Al3AsSb2 (space group P-4m2) was studied in PET-OMAD-S (machine-learned potential), where its bulk modulus K equals 55 GPa.

Within PET-OMat-S (machine-learned potential), HfTaCSb (space group P63mc) is found to have a bulk modulus K of 162 GPa.

MgPd2Sb (space group Fm-3m) was studied in PET-OMAD-S (machine-learned potential), where its bulk modulus K equals 115 GPa.

Within PET-OMAD-S (machine-learned potential), CaMgSn (space group Pnma) is found to have a bulk modulus K of 40 GPa.

Within rVV10, Ga2PbBr6 (space group R3) is found to have a bulk modulus K of 13 GPa.

MgPdZn2 (space group I4/mmm) was studied in PBEsol, where its bulk modulus K equals 108 GPa.

BaB2SiS6 (space group P1) was studied in PET-MAD-S 1.6 (machine-learned potential), where its bulk modulus K equals 49 GPa.

TiAu2Cd (space group Fm-3m) was studied in r²SCAN, where its bulk modulus K equals 140 GPa.

Within PET-MAD-S 1.6 (machine-learned potential), Al3B2NP4 (space group R3m) is found to have a bulk modulus K of 118 GPa.

VPdGa2 (space group P4/mmm) was studied in PBEsol, where its bulk modulus K equals 166 GPa.

Within HSE06, Gd3CsNa2S6 (space group C2/m) is found to have a bulk modulus K of 43 GPa.

Within PET-OMat-S (machine-learned potential), YRuAl2 (space group Cmcm) is found to have a bulk modulus K of 88 GPa.